Computed values

KNaC6Cl (R3m), no spin | r2SCAN+rVV10 | calculated Eg: 0.0 eV
ScZrCd (I4mm) | isotropic Eliashberg theory in PBEsol | isotropic Eliashberg Tc: 0.0 K